DFT results

ZrRh2Cu (space group Fm-3m) / r²SCAN-L / density of states within about 0.2 eV of the Fermi level 0.854 states/eV per atom / mean Fermi velocity 2.852 10⁵ m/s
Mg6SnAl (space group P4/mmm) / r2SCAN meta-GGA / calculated band gap 0.00 eV
CsKScBiTe4 (space group P2/m) / r²SCAN+D3(BJ) / volume 36.2 Å³ per atom
Rb2SrIn (space group P4/mmm) / r2SCAN meta-GGA (remark: doubtful) / density of states within about 0.2 eV of the Fermi level 1.213 states/eV per atom / mean Fermi velocity 2.643 10⁵ m/s
BaPtTeO6 (space group P312) / DFT (PBEsol) (remark: without LO-TO splitting) / highest zone-center phonon frequency 650 cm⁻¹
ordered CuS0.5Te0.5 (space group P-4m2), biaxially strained by +1.6% in the (100) plane / r2SCAN meta-GGA / lattice constant c 5.778 Å / density 5.697 g/cm³ / mean distance to the nearest neighbour 2.317 Å / shortest distance from S to its first shell of neighbours 2.237 Å / longest distance from S to its first shell of neighbours 2.237 Å / strain normal to the (100) plane -1.950 %
Hg2PCl2 (space group C2/m) / DFT-LDA / calculated smallest direct gap 2.124 eV
In3AlNSb3 (space group Amm2) / PET-MAD-S 1.6 (machine-learned potential) / elastic Debye temperature 210.1 K
Sr2AlNbO6 (space group P4/mmm) / MACE-MPA-0 (machine-learned potential) / bulk modulus 158 GPa
Sc2Pd3Pt (space group R-3m) / DFT (PBEsol) / density of states within about 0.2 eV of the Fermi level 0.721 states/eV per atom / shear modulus (Hill average) 66.53 GPa / Young's modulus (Hill average) 176.0 GPa / elastic constant C11 260.1 GPa / elastic constant C12 124.5 GPa / elastic constant C13 108.2 GPa
Cu2Sc2SO3 (space group Cm) / r2SCAN meta-GGA / lowest optical phonon at the zone centre (negative if imaginary) 73.72 cm⁻¹
Ca2ZnAl3 (space group R-3m) / MACE-MPA-0 (machine-learned potential) / bulk modulus 55 GPa